First-principles data

According to r2SCAN, lithium borocarbide (space group P63/mmc) (at a temperature of 300 K) has a median speed of heat-carrying phonons along the highest-κ direction of 8.7 km s⁻¹ and a median relaxation time of heat-carrying phonons along the highest-κ direction of 6.4 ps. According to r2SCAN+U, Ba3FeSbO7 (space group I4mm) (at a temperature of 600 K) has a median speed of heat-carrying phonons along the lowest-κ direction of 2.2 km s⁻¹ and a median relaxation time of heat-carrying phonons along the lowest-κ direction of 18 ps. At the r2SCAN+U level, CsTiF4 (space group P4/nmm) (at a temperature of 300 K) shows a median speed of heat-carrying phonons along the highest-κ direction of 2.1 km s⁻¹ and a median relaxation time of heat-carrying phonons along the highest-κ direction of 0.46 ps. According to r2SCAN, dilithium cuprate (space group Immm) (at a temperature of 300 K) has a median speed of heat-carrying phonons along the highest-κ direction of 3.3 km s⁻¹ and a median relaxation time of heat-carrying phonons along the highest-κ direction of 7.7 ps. According to r2SCAN, Al5As2PSe3 (space group Pmm2) (at 300 K) has a median speed of heat-carrying phonons along the lowest-κ direction of 1.9 km s⁻¹ and a median relaxation time of heat-carrying phonons along the lowest-κ direction of 69 ps. At the r2SCAN+U level, Co3(C2O4)(SeO3)2 (space group C2/m) (at a temperature of 300 K) shows a median speed of heat-carrying phonons along the highest-κ direction of 2.2 km s⁻¹ and a median relaxation time of heat-carrying phonons along the highest-κ direction of 7.4 ps. According to r2SCAN+rVV10, CrPSe2S2 (space group C2/m) (at a temperature of 300 K) has a median speed of heat-carrying phonons along the lowest-κ direction of 1.3 km s⁻¹ and a median relaxation time of heat-carrying phonons along the lowest-κ direction of 49 ps. According to r2SCAN+rVV10, GaSiPS (space group P3m1) (at a temperature of 600 K) has a median speed of heat-carrying phonons along the highest-κ direction of 2.7 km s⁻¹ and a median relaxation time of heat-carrying phonons along the highest-κ direction of 22 ps.